{"compound": "LaYTa2O8", "space_group": "P2", "system": "1/1 superlattice", "method": "SevenNet-0 (machine-learned potential)", "bulk elastic modulus [GPa]": 120}
{"compound": "CsRbHfF4Br2", "space_group": "Cm", "system": "1/1 superlattice", "method": "PET-MAD-S 1.6+D3(BJ) (machine-learned potential)", "remark": "doubtful: it relaxed to a cell whose proportions differ from the given one's by over 8%", "G_Hill [GPa]": 5.28, "Hill-averaged Young's modulus [GPa]": 14.34, "maximum phonon frequency at Γ (simulation cell) [cm^-1]": 556.5, "ν (Hill average)": 0.359, "longitudinal wave velocity of the polycrystalline aggregate [km s⁻¹]": 2.265, "aggregate shear-wave velocity V_S [km s⁻¹]": 1.064}
{"compound": "MoRuCo", "space_group": "P6_3/mmc", "method": "LAK", "mean atomic volume [Å³ per atom]": 14}
{"compound": "ZrNiAuSi2", "space_group": "I-4m2", "method": "vdW-DF", "DOS near E_F (about ±0.4 eV) [states/eV per atom]": 0.386}
{"compound": "Ti3S", "space_group": "Cmcm", "method": "hybrid DFT (HSE06)", "ΔE_f [eV/atom]": -0.9}
{"compound": "Sc4AuCu2Cd", "space_group": "R-3m", "method": "optPBE-vdW", "mean atomic volume [Å³ per atom]": 19}
{"compound": "WCo", "space_group": "Pmma", "method": "DFT (r2SCAN)", "mass density [g cm⁻³]": 15.68, "mean NN distance [Å]": 2.575, "unit-cell edge length a [Å]": 4.271, "b lattice parameter [Å]": 2.643, "c-axis lattice parameter [Å]": 4.553, "mean bond length at the Co site for 12-fold coordination [Å]": 2.624}
{"compound": "IrGaSi", "space_group": "P2/m", "system": "1 + 1 superlattice", "method": "BLYP", "remark": "doubtful: it includes the strain energy of another functional's geometry", "ΔE_f [eV/atom]": -0.2}